Calculated properties

* ZB gallium monoarsenide, vacancy-zinc pair (V_As–Zn_Ga), net spin moment: 1 μB for charge +1, 0 μB for charge 0, metastable defect configuration for charge 0: HISS (remark: one charge is never the lowest (negative U)) ΔQ in the one-dimensional configuration coordinate diagram (+1/0) 9.44 amu^½ Å, max. atomic displacement, +1/0 0.86 Å
* bixbyite diindium trioxide, vacancy-hafnium pair (V_O–Hf_In), In site in a shell of 6 O, mean radius 2.19 Å, charge states +3 and +2 with net moments of 0 μB and 1 μB respectively: HSE06 (remark: the pair isn't bound at some charges) ΔQ in the one-dimensional configuration coordinate diagram (+3/+2) 2.80 amu^½ Å, max. atomic displacement, +3/+2 0.17 Å
* 4H-SiC (P63mc), Sc on Si's site next to Sc on Si's site, on the quasi-cubic site of Si and the quasi-cubic site of Si, net spin 1 μB at charge -1 and 0 μB at charge -2: HSE06 (remark: the pair isn't bound at some charges) ΔQ in the one-dimensional configuration coordinate diagram (-1/-2) 0.85 amu^½ Å, max. atomic displacement, -1/-2 0.08 Å
* monoclinic hafnium(IV) oxide (P2_1/c), zirconium-lanthanum pair (Zr_Hf–La_Hf), spin magnetic moments of 2 and 1 μB in charge states +1 and 0, respectively: DD-r2SCAN ΔQ in the one-dimensional configuration coordinate diagram (+1/0) 2.62 amu^½ Å, max. atomic displacement, +1/0 0.34 Å
* wurtzite gallium mononitride, iron interstitial (Fe_i), spin magnetic moments of 4 and 3 μB in charge states +2 and +1, respectively: DD-r2SCAN ΔQ in the one-dimensional configuration coordinate diagram (+2/+1) 1.92 amu^½ Å, max. atomic displacement, +2/+1 0.13 Å